DFT results

formula, space group, system, theory, remark, lattice strain perpendicular to the (001) planes [%]
MnCoNi2, Pmmm, -1.6% biaxial strain in the (001) plane, DFT (PBEsol), not the ground state, 0.873
NbNi9Ga2, P4/mmm, +2% biaxial strain in the (001) plane, DFT (PBEsol), -, -2.518
t-ZrO2, -, -0.8% biaxial strain parallel to (001), DFT (PBEsol), -, 0.359
tetragonal YSc2N3, "I4/mmm, tetragonal", +0.8% biaxial strain parallel to (001), DFT (PBEsol), -, -0.379
tetragonal TiTaN2, "P4/mmm, tetragonal", +1.6% biaxial strain parallel to (001), DFT-LDA, -, -0.489
tetragonal TaAlO4, "I-4m2, tetragonal", -3% biaxial strain parallel to (001), DFT (PBE), -, 3.775
tetragonal CuAgYBaO5, "P4mm, tetragonal", +0.5% biaxial strain parallel to (001), DFT (PBE), -, -0.595
L10 GaTi, -, +0.8% biaxial strain parallel to (001), DFT (PBEsol), -, -0.699
tetragonal AlGa2P3, "I-4m2, tetragonal", +0.75% biaxial strain parallel to (001), DFT (PBEsol), -, -0.710
tetragonal RuCuBaAs2, "I-4m2, tetragonal", +1.5% biaxial strain parallel to (001), r2SCAN meta-GGA, -, -1.744
tetragonal GaScP2O8, "P-4, tetragonal", -1% biaxial strain parallel to (001), DFT (PBEsol), -, 0.627
PbFCl-type ZrOS, -, -1% biaxial strain parallel to (001), DFT (PBE), -, 0.799
GeTiO4, P-421m, +0.8% biaxial strain in the (001) plane, DFT (PBE), -, -0.521
Pb2ZrTiO6, I4mm, +1.5% biaxial strain in the (001) plane, DFT (PBEsol), -, -1.705
tetragonal Ni2HfSi2, "I4/mmm, tetragonal", +1.6% biaxial strain parallel to (001), DFT (PBE), -, -1.639
tetragonal FeCaF4, "I4/mcm, tetragonal", -2.4% biaxial strain parallel to (001), DFT (PBEsol), -, 1.456